Calculated properties

Within r²SCAN, GeGa₂O₄ [Ama2, #40] is found to have a mean electronic relative permittivity of 3.552 and a long-wavelength refractive index (mean over directions) of 1.885.

Within r²SCAN, LiCa₂PSe [P4/mmm, #123] is found to have a mean electronic relative permittivity of 5.995 and a long-wavelength refractive index (mean over directions) of 2.449.

Within PBEsol, ordered Rb₀.₅K₀.₅Ba₀.₅Sr₀.₅Br₃ [R3, #146] (same cell size and shape as RbKBaSrI₆) is found to have a mean electronic relative permittivity of 2.479, a long-wavelength refractive index (mean over directions) of 1.574 and a birefringence (extraordinary less ordinary index) of -0.001.

Within PBEsol, Na₃Ir₃SeS₅ [Cm, #8] (remark: doubtful) is found to have a mean electronic relative permittivity of 10.48 and a long-wavelength refractive index (mean over directions) of 3.237.

Within r²SCAN+D3(BJ), MgZn7O8 [P3m1] (+3% biaxial strain in the (0001) plane) is found to have a mean electronic relative permittivity of 4.096 and a long-wavelength refractive index (mean over directions) of 2.024.

NaCd₂GaSe₂S₂ [Fmm2, #42] was studied in r²SCAN+D3(BJ), where its mean electronic relative permittivity equals 5.264 and its long-wavelength refractive index (mean over directions) equals 2.294.

Within PBEsol, Mg₃Sb₂O₈ [R-3m, #166] is found to have a mean electronic relative permittivity of 3.865 and a long-wavelength refractive index (mean over directions) of 1.966.

Within r²SCAN, Sc₂Ti₂O₇ [C2/m, #12] is found to have a mean electronic relative permittivity of 4.280 and a long-wavelength refractive index (mean over directions) of 2.069.

AgCuSc2Se4 [I-42m] (-0.75% uniaxial strain along [001]) was studied in PBEsol, where its mean electronic relative permittivity equals 8.408 and its long-wavelength refractive index (mean over directions) equals 2.900.

K₄ZnSb₂ [R-3m, #166] was studied in PBEsol (remark: doubtful), where its mean electronic relative permittivity equals 5.306 and its long-wavelength refractive index (mean over directions) equals 2.304.

modified spinel Zn₂SiO₄ was studied in r²SCAN+D3(BJ), where its mean electronic relative permittivity equals 3.616 and its long-wavelength refractive index (mean over directions) equals 1.902. Experiment gives Zn2SiO4 (Imma) a refractive index of 1.77 (beta (modified spinel), at 589 nm, greatest principal value).

Within AK13, Al₅C₃N [P6₃mc, #186] (biaxially strained by -1% in the (0001) plane) is found to have a mean electronic relative permittivity of 6.293 and a long-wavelength refractive index (mean over directions) of 2.509.